compound & symmetry & case & method & remark & computed bandgap [eV] \\
\hline
InAlAs2 & P3m1 & on the lattice of InAlP2 & HSE06@PBE & - & 1.57 \\
Cd1 S1 Si1 & No. 156 & - & LDA & - & 0.36 \\
Sr4As2ClBr & P-1 & at 6 GPa & PBEsol & - & 0.00 \\
Cd3HgSe4 & R3m & - & LDA & doubtful: the gap is so narrow that the bands may be crossed or inverted & 0.08 \\